Simulation summary

r2SCAN+U predicts that FeHfO3 [Pnma] has a shear modulus of elasticity of 68 GPa and a Young modulus of 176 GPa.

DFT-r2SCAN gives ZrTa2C3 [C2/c] a shear modulus of elasticity of 217 GPa and a Young modulus of 525 GPa.

r2SCAN+rVV10 predicts that tetragonal YC2 [I4/mmm] has a shear modulus of elasticity of 48 GPa and a Young modulus of 128 GPa.

DFT-PBEsol predicts that CaBe5 [P6/mmm, no. 191] has a shear modulus of elasticity of 61 GPa and a Young modulus of 147 GPa.

DFT-r2SCAN predicts that AgSc23Se24S24 [P1, no. 1] has a shear modulus of elasticity of 29 GPa and a Young modulus of 73 GPa.

DFT-r2SCAN gives Ta2VN5 [Cmcm, no. 63] a shear modulus of elasticity of 87 GPa and a Young modulus of 231 GPa.

DFT-r2SCAN predicts that ZnBeAlPN4 [P21/c, no. 14] has a shear modulus of elasticity of 127 GPa and a Young modulus of 317 GPa.

DFT-r2SCAN gives Zn2AlAsSe2 [Imm2, no. 44] a shear modulus of elasticity of 34 GPa and a Young modulus of 87 GPa.

DFT-r2SCAN predicts that Cs3Ti12N16 [R-3m, no. 166] has a shear modulus of elasticity of 53 GPa and a Young modulus of 141 GPa.

r2SCAN+rVV10 predicts that ordered CdTe0.5S0.5 [P3m1, no. 156] has a shear modulus of elasticity of 14 GPa and a Young modulus of 38 GPa.

DFT-r2SCAN gives Zn3Ge5Re4O6N10 [R3m, no. 160] a shear modulus of elasticity of 126 GPa and a Young modulus of 325 GPa.

r2SCAN+rVV10 predicts that Ag3VS4 [P-43n, no. 218] has a shear modulus of elasticity of 11 GPa and a Young modulus of 30 GPa.